Calculated properties

[PBEsol] Al2O3: α-Al2O3 with 2 N added and 1 O removed, in charge state −2, structure a7ecc4: net change in energy since the start = 0.03 eV
[PBEsol] WS2: monolayer WS2 with 1 O and 2 H added, and 2 W removed, structure 5c424e: net change in energy since the start = 0.25 eV
[DFT (r2SCAN)] HfO2: the (−111) surface of monoclinic HfO2 with 1 Cl, 1 O and 3 H added, structure c4ddad: net change in energy since the start = -5.34 eV
[PBEsol] SiC: 4H-SiC with 2 C, 1 F and 1 N added, in charge state +1, structure abe9fe: net change in energy since the start = -5.75 eV
[DFT (r2SCAN)] Ge: germanium with 2 C and 1 N added, and 4 Ge removed, in charge state −1, structure bba711: net change in energy since the start = -0.74 eV
[PBEsol] SiO2: α-quartz with 2 C, 1 O and 2 H added, structure 61fada: net change in energy since the start = -8.25 eV
[PBEsol] Si: silicon with 2 Si added, in charge state +2, structure bbb4d9: net change in energy since the start = 0.12 eV
[DFT (r2SCAN)] MoSe2: monolayer MoSe2 with 3 O and 1 H added, and 1 Se removed, structure 40e873: net change in energy since the start = -4.83 eV
[PBEsol] TiN: the TiN(001) surface with 1 C, 1 O and 2 H added, and 1 Ti removed, structure a44e29: net change in energy since the start = -1.40 eV
[DFT (r2SCAN)] ZrO2: monoclinic ZrO2 with 2 N and 3 H added, in charge state +1, structure 5dbeae: net change in energy since the start = -2.03 eV
[PBEsol] Cu: the Cu(100) surface with 2 Cu and 1 Si added, structure 1efc69: net change in energy since the start = -0.69 eV
[PBEsol] In2O3: In2O3 with 1 Ga, 1 Sn and 1 H added, and 2 In and 1 O removed, in charge state +2, structure ecef56: net change in energy since the start = -0.84 eV
[DFT (r2SCAN)] AlN: AlN with 1 C and 3 O added, and 1 Al and 2 N removed, in charge state −1, structure 9ed55f: net change in energy since the start = -7.74 eV
[DFT (r2SCAN)] WSe2: monolayer WSe2 with 3 Si added and 2 Se removed, structure 0bdd84: net change in energy since the start = -2.00 eV
[PBEsol] MoS2: monolayer MoS2 with 3 H added and 1 S removed, structure 313d01: net change in energy since the start = -0.85 eV
[PBEsol] Ru: the Ru(0001) surface with 1 C and 3 O added, structure 74fc9d: net change in energy since the start = 0.00 eV
[PBEsol] InSe: monolayer InSe with 1 Au and 2 O added, and 1 Se removed, structure add191: net change in energy since the start = -1.90 eV
[PBEsol] GaN: GaN with 1 F, 1 O and 2 H added, and 1 Ga and 1 N removed, in charge state −1, structure 1f79ad: net change in energy since the start = 0.07 eV